clean Si(001)-2×1, gain peak (mostly the Ge-H stretch of GeH bonded to Ge and two Si) in the infrared difference spectrum (after less before, reacting groups only, field normal to the surface, 20 cm-1 line width) of the step SiHCl3(g) → SiCl3* + H* (at the two atoms of one dimer (bare Ge and bare Ge)), 2.4 nm² cell
functional: r²SCAN+rVV10
remark: not checked against measurements; the product may have lower forms
IR band strength gained per cell, quoted for a single line with the same peak height: 14 km/mol

unpassivated Ge(100) reconstructed into asymmetric dimers with p(2×2) periodicity, gain peak (mostly the symmetric C-H stretch of CH3 bonded to N; the higher in wavenumber of 2 such) in the infrared difference spectrum (after less before, reacting groups only, field normal to the surface, 20 cm-1 line width) of the step Hf(NEtMe)4 → Hf(NEtMe)3* + NEtMe*, 1.3 nm² cell
functional: r²SCAN+rVV10
remark: not checked against measurements; the product may have lower forms
IR band strength gained per cell, quoted for a single line with the same peak height: 28 km/mol